Computed values

BaSrYCu4O8 [#38], neutral oxygen vacancy, O-rich limit / r²SCAN / ΔEf: 2.07 eV
Ca4GeTe2 [#122], neutral tellurium vacancy, Te-rich limit / r²SCAN+rVV10 / ΔEf: 4.31 eV
Gd2VO2Se2 [#166], neutral vanadium vacancy, V-rich limit / r²SCAN / ΔEf: 1.88 eV
Tl3Lu3WO12 [#146], neutral oxygen vacancy, O-rich limit / r²SCAN / ΔEf: 2.44 eV
LSO (Lu2SiO5), neutral oxygen vacancy, O-rich limit / r²SCAN / ΔEf: 6.17 eV
RaAgBiTe3 [#63], neutral radium vacancy, Ra-rich limit / r²SCAN+rVV10 / ΔEf: 5.82 eV
Hf4Nb2Pt6In4SnSb [#5], neutral indium vacancy, In-rich limit / r²SCAN / ΔEf: 2.94 eV
AgCd2AlS4 [#31], neutral silver vacancy, Ag-rich limit / r²SCAN+rVV10 / ΔEf: 1.48 eV
Ce2ZnZr5N10 [Cm], neutral N vacancy, N-rich / r²SCAN / ΔEf: 0.19 eV
Ni11Mn2O13 [#2], neutral nickel vacancy, Ni-rich limit / r²SCAN+U / ΔEf: 1.57 eV
BeZnSi2As4 [#112], neutral zinc vacancy, Zn-rich limit / r²SCAN / ΔEf: 2.79 eV
Ca2MgZnAs2Se [R3m], neutral Se vacancy, Se-rich / r²SCAN / ΔEf: 5.11 eV
LiMgSiS [#166], neutral sulfur vacancy, S-rich limit / r²SCAN / ΔEf: 4.70 eV
Sr3Ge2O7 [I4/mmm], neutral O vacancy, O-rich / r²SCAN / ΔEf: 4.52 eV
Ca2Rh2In [#71], neutral calcium vacancy, Ca-rich limit / r²SCAN / ΔEf: 3.10 eV
Ni2Ga3 [P-3m1], neutral Ni vacancy, Ni-rich / r²SCAN / ΔEf: 1.22 eV
Sr10As2Se7 [#2], neutral selenium vacancy, Se-rich limit / r²SCAN / ΔEf: 5.02 eV
SnWO4 [Pnna], neutral Sn vacancy, Sn-rich / r²SCAN / ΔEf: 3.12 eV
Rb4CaBiI3 [#129], neutral iodine vacancy, I-rich limit / r²SCAN+rVV10 / ΔEf: 3.65 eV
Sr9Fe5WO21 [#8], neutral oxygen vacancy, O-rich limit / r²SCAN+U / ΔEf: 0.79 eV
Al2GeS [#122], neutral sulfur vacancy, S-rich limit / HSE / ΔEf: 4.21 eV
V2Mo3O12 [P21/c], neutral Mo vacancy, Mo-rich / r²SCAN+rVV10 / ΔEf: 4.54 eV
wurtzite-derived ZnSiN2, neutral nitrogen vacancy, N-rich limit / r²SCAN / ΔEf: 5.37 eV
Zn2OH(OH) [#36], neutral zinc vacancy, Zn-rich limit / r²SCAN / ΔEf: 0.89 eV